With HSE06, we obtain for SnGe6Se3S2Te2 (No. 44) (remark: doubtful: it includes the strain energy of another functional's geometry) a SnGe6Se5Te2–SnGe6S5Te2 mixing energy (Imm2 endmembers as reference) of 1.734 meV per atom.